Simulation summary

β-Si3N4(0001) with 6.0 NH2 and 6.0 NH per nm², reaction N-H* + PO(OMe)3 → N-PO(OMe)2* + MeOH (first ligand exchange), 1.50 nm² cell by r2SCAN+rVV10 (remark: this method missed its lab check on barriers) => activation barrier (from the adsorbed state) 1.65 eV, transition-state energy (relative to the separated reactants) 0.96 eV, reverse barrier (from the adsorbed products) 1.62 eV, overall barrier (largest rise from any state to a later one, desorption included) 1.65 eV
a-SiO2 at a surface coverage of 4.1 OH/nm², reaction O-H* + SiH3(NiPr2) → O-SiH2(NiPr2)* + H2 (first ligand exchange), lateral cell size 1.45 nm² by r2SCAN+rVV10 (remark: this method missed its lab check on barriers; one patch of a glass that a learned potential made) => activation barrier (from the adsorbed state) 1.65 eV
five-coordinate site of GaF3(01-12), ligand transfer F* + Ga(NMe2)3 → NMe2* + GaF(NMe2)2, which hands NMe2 to a top Ga atom (originally bonded to 5 F), A = 2.01 nm² per surface cell by RPBE//r2SCAN+rVV10 (remark: r2SCAN+rVV10 missed its lab check on barriers; a higher saddle may lie on the way; a lower path may exist; the saddle may be that of another motion) => activation barrier (from the adsorbed state) 0.73 eV, transition-state energy (relative to the separated reactants) 0.41 eV, reverse barrier (from the adsorbed products) 0.54 eV
clean cation-polar (A) InP(111)-2×2 surface, reaction SiH4(g) → SiH3* + H* (dissociative adsorption; SiH3 goes to the P atom and H to the In atom) at two bonded surface atoms (bare In and bare P), lateral cell area of 1.80 nm² by r2SCAN+rVV10 (remark: this method missed its lab check on barriers) => activation barrier (from the adsorbed state) 1.01 eV, transition-state energy (relative to the separated reactants) 0.76 eV, reverse barrier 0.86 eV, overall barrier (largest rise from any state to a later one) 1.01 eV
Ge(001) 2×1 surface without co-adsorbates, reaction Ga(C2H5)2* → GaC2H5* + H* + C2H4(g) (β-hydride elimination; the group's β H atom goes to a surface Ge atom that is three or more bonds from its site) at the two atoms of one dimer (Ge-Ga(C2H5)2 and Ge-H), lateral cell area of 2.56 nm² by r2SCAN+rVV10 (remark: not checked against measurements; the surface rearranged as it relaxed) => activation barrier 0.80 eV, reverse barrier (from the adsorbed products) 0.63 eV
Ti(0001) whose terrace holds 7.6 F atoms per nm², etch step *TiF3 + *F → TiF4(g) (the Ti is an adatom, and takes F from the terrace), A = 1.19 nm² per surface cell by rev-vdW-DF2//r2SCAN+rVV10 (remark: not checked against measurements; a higher saddle may lie on the way; its electronic state is in doubt; r2SCAN+rVV10's magnetism here may be an artefact) => activation barrier 0.84 eV, reverse barrier (from the adsorbed products) 0.43 eV, overall barrier (largest rise from any state to a later one, desorption included) 3.86 eV
bare TiN(100), reaction AlMe2Cl → AlMeCl* + Me* (dissociative adsorption), 1.16 nm² cell by RPBE//r2SCAN+rVV10 (remark: r2SCAN+rVV10 missed its lab check on barriers; its electronic state is in doubt) => activation barrier (from the adsorbed state) 1.80 eV, transition-state energy (relative to the separated reactants) 1.01 eV, reverse barrier 0.03 eV
hydroxylated HfO2(-111) of the monoclinic phase, with 2.3 terminal and 2.3 bridging OH groups per nm², reaction O-H* + AlBr3 → O-AlBr2* + HBr (first ligand exchange), lateral cell size 1.31 nm² by rev-vdW-DF2//r2SCAN+rVV10 (remark: r2SCAN+rVV10 missed its lab check on barriers; a lower path may exist; other bonds change too; the saddle covers only part of the step; the saddle may be that of another motion) => activation barrier (from the start of the path) 1.03 eV, transition-state energy (relative to the separated reactants) -1.83 eV, overall barrier (largest rise from any state to a later one, desorption included) 1.13 eV
hydrogen-passivated (2×1) reconstruction of the silicon (001) surface, outside the reaction site, reaction P(SiH3)3(g) → P(SiH3)2* + SiH3* (dissociative adsorption) at neighbouring atoms of two dimers in one row (bare Si and bare Si), lateral cell area of 2.36 nm² by r2SCAN+rVV10 (remark: this method missed its lab check on barriers; a lower path may exist) => activation barrier (from the adsorbed state) 0.09 eV, transition-state energy (relative to the separated reactants) -1.32 eV, reverse barrier 1.47 eV
H-saturated diamond(100)-(2×1) dimer rows, one H per dimer atom, etch step H(g) → H (on its neighbour C), with the surface's C-C parted (the first reaction of H• near the C-C back bond of (*C)2(*CH)CH), A = 1.01 nm² per surface cell by ωB97M-V//r2SCAN+rVV10 (remark: r2SCAN+rVV10 missed its lab check on barriers; another bond may react more easily; semilocal DFT tends to lower or remove radicals' barriers) => activation barrier (from the adsorbed state) 1.71 eV, transition-state energy (relative to the separated reactants) 1.76 eV, reverse barrier 0.98 eV, overall barrier (largest rise from any state to a later one) 1.76 eV
otherwise H-covered AlN(0001), reaction H2O(g) + C2H5* → OH* + C2H6(g) (exchange with a surface group; the molecule's H atom bonds to the surface group's C atom, and the rest of the molecule stays on the surface) at a surface Al atom, H on three top atoms in four, a neighbouring Al bears H, 1.00 nm² cell by RPBE//r2SCAN+rVV10 (remark: not checked against measurements; the surface rearranged as it relaxed) => activation barrier (from the adsorbed state) 0.97 eV, transition-state energy (relative to the separated reactants) -0.46 eV, reverse barrier (from the adsorbed products) 1.35 eV
Si0.5Ge0.5(100)-(2×1), with one F on each dimer atom, etch step (*Ge)(*GeF)(*Si)SiF + H(g) → (*Ge)(*GeF)SiHF + *Si• (H• breaking the Si-Si back bond), at a site with one Si that starts bonded to F at 1.59, Si at 2.35, Ge at 2.39 and Ge at 2.47 Å, whose 2.35 Å bond breaks, 1.22 nm² cell by r2SCAN+rVV10 (remark: this method missed its lab check on barriers; for an etchant aimed at that atom, though a free one may go elsewhere; no saddle was found; one random arrangement of the alloy; semilocal DFT tends to lower or remove radicals' barriers) => activation barrier (from the start of the path) 0.00 eV